First-principles data

[r2SCAN] BaLu2Se4 in Pnma: electronic dielectric permittivity εel (r2SCAN meta-GGA) = 6.23
[r2SCAN] OsP4Si2 in Cm: electronic dielectric permittivity εel (r2SCAN meta-GGA) = 13.86